an unsupported (111) nanosheet comprising 4 cationic layers of orthorhombic Pbcn-Hf0.5Zr0.5O2 (hkl relative to a 4.9 Å × 5.7 Å × 5.2 Å cell, alternating Hf and Zr cation planes, unpassivated) was studied in r2SCAN+rVV10 (remark: not checked against measurements; it may have no barrier to the lower form; only metastable; the k-mesh can miss a band edge), where its IP (surface with the higher vacuum level) equals 7.04 eV, its ionization energy of the surface with the lower vacuum level equals 6.92 eV, its higher-vacuum-level-side electron affinity equals 2.74 eV, its electron affinity χ at the face with the lower vacuum level equals 2.62 eV and its theoretical bandgap (counting any surface states) equals 4.30 eV. Within one-shot HSE06 on r2SCAN+rVV10 orbitals and geometries, an isolated slab with 8 metal-atom layers built from bulk P21/c HfO2 in the (110) orientation (5 H2O adsorbed on each surface per 38 Å² cell) (remark: not checked against measurements; some molecules are loosely bound and turn easily; sensitive to the arrangement of H; the k-mesh can miss a band edge) is found to have an ionisation energy I (mean of top and bottom faces) of 7.47 eV, a χ (mean of both faces) of 1.50 eV and a theoretical bandgap (counting any surface states) of 5.98 eV. Within r2SCAN+rVV10, a substrate-free ZrO2 film 5 cation layers thick, cut parallel to the (001) plane of the tetragonal P42/nmc crystal (indexing cell: 3.6 × 3.6 × 5.2 Å, adsorbates: none) (remark: the same calculation in HSE06 missed its lab check; the k-mesh can miss a band edge) is found to have an ionisation potential from the bulk valence band maximum averaged over the two faces of 8.07 eV.